| Crystal | Symmetry | System | Theory | Average O–C bond length over 2 bonds to the defect O [Å] | Be–O bond length at the defect [Å] |
|---|---|---|---|---|---|
| C | Fd-3m | Be on C's site next to O on C's site, charge -1, Cs symmetry | HSE06 at r2SCAN's lattice | 1.446 | 1.619 |